DFT results

compound  space group  case  functional  remark  defect formation enthalpy ΔHf [eV]
AlIn₃Sb₄  Amm2, #38  neutral Al antisite on the In site (site 2 of 2), 32-atom cell, chemical potentials of the pure elements  PBEsol  -  -0.06
FeRu₂Ta  Fm-3m, #225  neutral Ru antisite on the Ta site, 32-atom cell, chemical potentials of the pure elements  r²SCAN  -  2.46
Ta5WMo6  Immm  neutral W-on-Ta antisite (site 3 of 3), 24-atom cell, from the pure elements  PBEsol  -  0.18
Ta2Ru3IrAl2  P4mm  neutral Ta-on-Al antisite (next to 8 Ru), 32-atom cell, from the pure elements  HSE06  doubtful: it includes the strain energy of another functional's geometry  1.44
BaP₂Pt  P2/m, #10  neutral Pt antisite on the P site, 32-atom cell, chemical potentials of the pure elements  r2SCAN+SOC  doubtful: it includes the strain energy of another functional's geometry  1.14
Al₃Ir₂NiY₃  P31m, #157  neutral Ir vacancy defect, 27-atom cell, chemical potentials of the pure elements  PET-OMAD-S (machine-learned potential)  -  1.76
RhAuCu14  Amm2  neutral Au-on-Cu antisite (site 1 of 7), 48-atom cell, from the pure elements  r²SCAN  -  -0.01
SSiU  P4/nmm, #129  neutral S vacancy defect, 24-atom cell, chemical potentials of the pure elements  r²SCAN  doubtful: it includes the strain energy of another functional's geometry  4.09
CuHf₂InO₆  R3, #146  neutral In vacancy defect, 40-atom cell, chemical potentials of the pure elements  BEEF-vdW  doubtful: it includes the strain energy of another functional's geometry  3.67
CGe₂Si₅  Amm2, #38  neutral O interstitial defect, 32-atom cell, chemical potentials of the pure elements  LDA  doubtful: it includes the strain energy of another functional's geometry  -3.72
Ti6RuAlC4  P-6m2  neutral Ti vacancy (site 3 of 3), 48-atom cell, from the pure elements  HSE06  doubtful: it includes the strain energy of another functional's geometry  8.20
AlAs₄GaIn₂  R3m, #160  neutral As vacancy defect (next to 3 Al and 1 Ga), 32-atom cell, chemical potentials of the pure elements  PBEsol+D3  doubtful: it includes the strain energy of another functional's geometry  3.74